Computed values

GGA-PBEsol run on Cd2ZnMgO4 [P-4m2, no. 115], superlattice period 1 + 1 finished: single-crystal elastic constant C33 = 142.2 GPa, single-crystal elastic constant C44 = 40.98 GPa, Poisson's ratio (Voigt–Reuss–Hill average) = 0.393, isotropic aggregate VP = 5.221 km s⁻¹, polycrystalline transverse sound velocity = 2.190 km s⁻¹, Debye temperature from elastic constants = 306.5 K
AM05 run on InGaScN3 [Pm, no. 6], superlattice period 1 + 1 finished: electron band mass = 0.21 m_0
PBE+D3(BJ) run on Sb2Se2Te, nanosheet, bilayer, 180° twist, Se on top of Se finished: a-axis length = 4.084 Å, nearest-neighbor distance averaged over all atoms = 2.906 Å, geometric thickness (center to center of the outermost atoms) = 16.77 Å, vertical separation of the two layer centers = 9.792 Å
PBEsol+SOC run on Ti2SiPb [Pmmm, no. 47] (remark: doubtful: the cell's symmetry or starting geometry may have kept it from a lower structure) finished: mean density of states in a window of roughly ±0.4 eV centred on EF = 0.768 states/eV per atom